Computed values

Calculations on a neutral vacancy on the indium sublattice (V_{In}) (site 4 of 4) in In4Ga2P3As3 (space group #1) (24-atom host supercell, chemical potentials taken from the elemental phases) with LDA (remark: doubtful: it includes the strain energy of another functional's geometry) yield an E_form of 4.03 eV.
Calculations on Ru substituting for Ni in L12 NiPt3 (space group Pm-3m) (1 in 8) with r²SCAN (remark: doubtful) yield a total spin moment m_s of the cell of 13.91 Bohr magnetons.
Calculations on a neutral Te-on-Se antisite in a sheet of SbInSeTe2 (35-atom cell) with HSE06 yield a calculated largest energy gap near the Fermi level of 1.012 eV and a calculated HOMO-LUMO gap of 1.012 eV.
With r2SCAN+rVV10, we obtain for 3R-TaSe2 a density of states within about 0.2 eV of the Fermi energy of 0.743 states/eV per atom and a mean magnitude of the group velocity on the Fermi surface of 2.837 10⁵ m/s.
Calculations on neutral hydrogen at an interstitial site (H_{i}) in NbO2 (space group #88) (supercell size: 24 atoms, chemical potential limit: Nb-rich) with LDA (remark: doubtful: it includes the strain energy of another functional's geometry) yield an E_form of 0.55 eV.
Calculations on a neutral native tin interstitial (Sn_{i}) in SnMgO2 (space group #11) (32 atoms/cell) with revPBE+D3(BJ) yield a calculated largest energy gap near the Fermi level of 0.534 eV and a calculated HOMO-LUMO gap of 0.267 eV.
Calculations on WTiO4 (space group #119) with PBEsol+U yield a density of states within about 0.2 eV of the Fermi energy of 0.333 states/eV per atom.
Calculations on the (100) surface of Au3In (space group Pmmn) (9.4 Å film) with PBE yield a density of states within about 0.2 eV of the Fermi energy of 0.399 states/eV per atom.
With PBE, we obtain for the W2Co2BP (010) surface (space group #31) (film thickness 5.8 Å) a density of states within about 0.2 eV of the Fermi energy of 1.040 states/eV per atom.
With HSE06, we obtain for the KCaCO3F (11-20) surface (space group #187) (film thickness 5.2 Å) a calculated min. direct gap of 5.395 eV.
Calculations on a neutral vacancy on the palladium sublattice (V_{Pd}) in PtPdTe4 (space group #14) (24-atom host supercell, chemical potentials taken from the elemental phases) with PBE (remark: doubtful: it includes the strain energy of another functional's geometry) yield an E_form of 0.41 eV.
Calculations on a neutral Se vacancy (site 1 of 2) in Mo2SSeTe2 (space group P3m1) (36-atom cell, from the pure elements) with MACE-MPA-0 (machine-learned potential) (remark: doubtful: it includes the strain energy of another functional's geometry) yield an E_form of 2.44 eV.
Calculations on neutral hydrogen at an interstitial site (H_{i}) in GaP (space group #166) (supercell size: 28 atoms, chemical potential limit: Ga-rich) with LDA yield an E_form of 1.13 eV.
With MACE-MPA-0 (machine-learned potential), we obtain for Ti2GeO6 (space group #21) a cell volume per atom of 19.2 Å³/atom.
Calculations on a neutral vacancy on the oxygen sublattice (V_{O}) (site 4 of 4) in HfZrO4 (space group #7) (24-atom host supercell, chemical potentials taken from the elemental phases) with PBEsol yield an E_form of 6.46 eV.
Calculations on GaAlO3 (space group #160) with PBE+D3(BJ) yield a cell volume per atom of 10.4 Å³/atom.